DFT (r2SCAN) gives Ba₂La₂O₅ (barium lanthanum oxide) (space group C2/m, no. 12) a formation enthalpy of -3.27 eV atom⁻¹.
DFT (r2SCAN) gives BaGaN (barium gallium nitride) (space group Cmcm, no. 63) a formation enthalpy of -0.64 eV atom⁻¹.
r2SCAN+rVV10 predicts that intermetallic Ti₃Tc₂Zn (space group P3̄m1, no. 164) (remark: 43% if the elements aren't told apart) has a percentage area of the main crystallographic form in the equilibrium habit of 26 %.
DFT (r2SCAN) predicts that CuCdGaS3 (space group Cm) has a shear modulus of 28 GPa and a tensile modulus of 74 GPa.
r2SCAN+rVV10, for its lowest face predicts that intermetallic BaNi₂Sn₂ (space group C2/m, no. 12) has a surface energy γ of 0.83 J/m2 and a workfunction ϕ of 3.54 eV.
hybrid DFT (HSE06) predicts that CdAlSbSe (space group Pca2₁, no. 29) has a theoretical E_gap of 1.78 eV.
DFT (r2SCAN) gives a dilute Bi solute in Ti3AlC4 (space group Pm-3m) a Bi solution enthalpy of 4.22 eV, a Bi dissolution enthalpy under solute-saturated conditions of 4.22 eV and a Bi impurity relaxation volume Ω_rel of 10.8 Å3.
DFT (r2SCAN) gives intermetallic Ni₃Sn₄ (space group C2/m, no. 12) a theoretical E_gap of 0.00 eV. Measurements on Ni3Sn4 (C2/m) find a band gap of 0 eV (metallic, no gap).
hybrid DFT (HSE06) predicts that zinc-blende CdTe (space group F4̄3m, no. 216) has a theoretical min. direct gap of 1.49 eV, a theoretical electronic band gap E_g with SOC included of 1.19 eV, a ρ_calc of 5.61 g/cm³ and a formation energy with respect to competing phases of -356 meV atom⁻¹. Experiment gives CdTe (F-43m) a band gap of 1.45 eV (298 K), a band gap of 1.5 eV (bulk) and a density of 5.87 g/cm³ (zincblende).
the study of doping limits (r2SCAN, against HSE06's band edges) predicts that In₂Ga₃P₃S₃ (space group Pmm2, no. 25) has an n-type doping limit below the conduction band minimum of 0.102 eV and a p-type pinning energy relative to the VBM of 0.70 eV.
DFT (r2SCAN) predicts that Ca₃Al₂Ge₃ (calcium aluminum germanide) (space group Pnma, no. 62) has a magnetization M of 0.00 μ_B/atom.
r2SCAN+rVV10 gives the (112̄0) surface plane of intermetallic ZrTi₂ (space group P6/mmm, no. 191) a work function Φ of 4.39 eV.
DFT (r2SCAN) predicts that Zr₂NiGe₂ (zirconium nickel germanide) (space group C2/m, no. 12) has an elongation of the crystal's equilibrium form of 1.08, a particle flatness (Wulff model) of 1.04, a percentage area of the main crystallographic form in the equilibrium habit of 22 %, a weighted surface energy γ̄ (Wulff shape) of 1.787 J/m2, an E_f of a 5 nm nanoparticle of -0.607 eV atom⁻¹ and a sphericity of the Wulff shape of 0.95.
r2SCAN+rVV10 predicts that Nd₅Sb₄Te (space group I4/m, no. 87) has a volume per atom of 32.2 Å³ per atom.
G0W0 with the Bethe-Salpeter equation (from r2SCAN) gives ilmenite MgTiO₃ a theoretical G0W0+BSE optical gap of 4.85 eV, a lowest zero-momentum exciton energy E_X (G0W0/BSE) of 4.87 eV and a theoretical binding energy of the exciton associated with the optical gap of 1.07 eV. Experiment gives it a band gap of 3.7 eV (geikielite).
DFT (r2SCAN) gives intermetallic Er₂PdAl₃ (space group P6₃/mmc, no. 194) an rms electron velocity at the Fermi level of 3.87 10⁵ m/s.
DFT (r2SCAN) gives MgCdSi2P4 (space group I-4) a theoretical min. direct gap of 1.74 eV.
r2SCAN+rVV10 gives Bi₂Sn₃Te₂S₄ (space group R3̄m, no. 166) a ρ_calc of 6.32 g/cm³, a formation energy with respect to competing phases of 55 meV atom⁻¹ and an E_coh of 3.37 eV atom⁻¹.
DFT (r2SCAN) gives intermetallic Sr₃Al₅ (space group P6₃/mmc, no. 194) a magnetization M of 0.00 μ_B/atom.
RPA on RPBE's orbitals, for r2SCAN+rVV10's lowest face gives Nb₂C (niobium carbide) (space group P3̄m1, no. 164) a γ_RPA of 2.74 J/m2.
rev-vdW-DF2 gives Bi₈Se₃ (bismuth selenide) (space group R3̄m, no. 166) (face: (0 0 1), rich: Se) a minimum surface energy among (001) terminations at the Se-rich end of the chemical potential range of 0.23 J/m2 and a (001) work function (most stable termination, Se-rich limit) of 5.28 eV.
r2SCAN0 gives Ba8ScZr7O24 (space group Pm-3m) a ρ_calc of 6.15 g/cm³ and a formation energy with respect to competing phases of 37 meV atom⁻¹.
DFT-PBEsol predicts that the (111) surface plane of Ti₃B₂ (titanium boride) (space group P4/mbm, no. 127) has a surface energy per unit area of 2.86 J/m2.
an estimate of Ce³⁺'s light (r2SCAN+U ΔSCF and a learned potential's force constants, scaled to measurement) gives Ca₃Ga₂Si₃O₁₂ garnet an estimated Ce³⁺ 5d→4f emission energy of 2.51 eV.
DFT (r2SCAN) predicts that PbZr2TiO8 (space group P2) has a magnetization M of 0.00 μ_B/atom.
DFT (r2SCAN) gives Y₆ZrO₁₂ (yttrium zirconium oxide) (space group R3̄, no. 148) a ρ_calc of 5.17 g/cm³ and an E_coh of 6.98 eV atom⁻¹.
DFT (r2SCAN) predicts that BaCu2GeS4 (space group P3121) has a formation enthalpy of -0.97 eV atom⁻¹.
DFT-PBEsol predicts that the (105) surface of ZrCo2Si2 (space group I4/mmm) (no spin) has a work function Φ of 4.20 eV.
r2SCAN+D4 predicts that the (011̄5) surface plane of Li₄F₃ (lithium fluoride) (space group R3̄m, no. 166) has a work function Φ of 2.02 eV.
DFT (r2SCAN) predicts that GaAlAsP (space group I2₁2₁2₁, no. 24) has a magnetization M of 0.00 μ_B/atom.
DFT (r2SCAN) gives intermetallic TbNi₂Al (space group P6₃/mmc, no. 194) a shear modulus of 46 GPa and a tensile modulus of 120 GPa.
DFT (r2SCAN) gives NaCaSi₄ (sodium calcium silicide) (space group R3m, no. 160) a ρ_calc of 2.19 g/cm³, a formation energy with respect to competing phases of 48 meV atom⁻¹, an E_coh of 3.83 eV atom⁻¹ and a density of states at the Fermi energy of 0.27 per eV per atom.